First-principles data

SnTiBa$_2$O$_6$ in #38, neutral Sn vacancy (V$_{\mathrm{Sn}}$), 40-atom cell
functional: r²SCAN
net spin moment of the cell: 4 μB
largest spin moment on one atom: 0.376 μB

PbGe$_2$SiO$_8$ in #5, N atom occupying an O lattice site (N$_{\mathrm{O}}$) (site 4 of 4), 12.5% N
functional: PBE+D3
net spin moment of the cell: 1 μB
largest spin moment on one atom: 0.986 μB

CsAs$_4$F$_{13}$ in #82, neutral F vacancy (V$_{\mathrm{F}}$) (site 4 of 4), 36-atom cell
functional: LDA
net spin moment of the cell: 1 μB
largest spin moment on one atom: 0.395 μB

ScSi2TaO8 in I-4m2, neutral Sc-on-Ta antisite, 48-atom cell
functional: LDA
remark: doubtful: the moment doesn't fit the electron count, so bands are partly filled on this k-mesh
net spin moment of the cell: 0.865 μB
largest spin moment on one atom: 0.080 μB

ZnHgSeTe in #156, neutral native Hg interstitial (Hg$_{\mathrm{i}}$), 36-atom cell
functional: PBEsol+D3
remark: doubtful
net spin moment of the cell: 0.243 μB
largest spin moment on one atom: 0.049 μB

GaScN$_2$ in #166, Si atom occupying a N lattice site (Si$_{\mathrm{N}}$), 7.14% Si
functional: GGA-PBE
remark: doubtful
net spin moment of the cell: 0.310 μB
largest spin moment on one atom: 0.046 μB

trigonal ordered In₀.₇₅Ga₀.₁₂₅Al₀.₁₂₅N in P3m1, trigonal, neutral vacant In site (site 2 of 2), supercell of 32 atoms
functional: GGA-PBEsol
net spin moment of the cell: 2.988 μB
largest spin moment on one atom: 0.498 μB

beta-Ga$_2$O$_3$, Hg atom occupying a Ga lattice site (Hg$_{\mathrm{Ga}}$) (4-fold site), 25% Hg
functional: GGA-PBEsol
net spin moment of the cell: 0.996 μB
largest spin moment on one atom: 0.406 μB

CuLi$_5$Cl$_6$ in #156, neutral Li vacancy (V$_{\mathrm{Li}}$) (site 3 of 5), 36-atom cell
functional: GGA-PBE
net spin moment of the cell: 1 μB
largest spin moment on one atom: 0.244 μB

InP in #119, Pb atom occupying an In lattice site (Pb$_{\mathrm{In}}$), under -0.5% of biaxial strain in the (001) plane, 1 in 16
functional: PBE0
remark: doubtful
net spin moment of the cell: 1 μB

Na$_3$OCl in #221, S atom occupying a Cl lattice site (S$_{\mathrm{Cl}}$), 1 in 8
functional: GGA-PBE
net spin moment of the cell: 1 μB
largest spin moment on one atom: 0.237 μB

MoWS4 in P-6m2, Sb substituting for Mo, under -1% of biaxial strain in the (0001) plane, 1 in 4
functional: PBE+D3(BJ)
remark: doubtful
net spin moment of the cell: 0.248 μB
largest spin moment on one atom: 0.049 μB

24R-SiC, In atom occupying a Si lattice site (In$_{\mathrm{Si}}$) (site 7 of 8), 12.5% In
functional: GGA-PBE
remark: doubtful
net spin moment of the cell: 0.210 μB
largest spin moment on one atom: 0.104 μB

Si2N2O in Cmc21, neutral Si vacancy, 30-atom cell
functional: r2SCAN+D4
net spin moment of the cell: 4 μB
largest spin moment on one atom: 0.638 μB

Ge$_9$Si in #8, neutral Ge vacancy (V$_{\mathrm{Ge}}$) (site 5 of 9), 30-atom cell
functional: r²SCAN
remark: doubtful
net spin moment of the cell: 0.222 μB
largest spin moment on one atom: 0.023 μB

InScYN$_3$ in #107, C atom occupying a N lattice site (C$_{\mathrm{N}}$) (next to 4 In, 1 Sc and 1 Y), 1 in 15
functional: r2SCAN+D3(BJ)
net spin moment of the cell: 1 μB
largest spin moment on one atom: 0.518 μB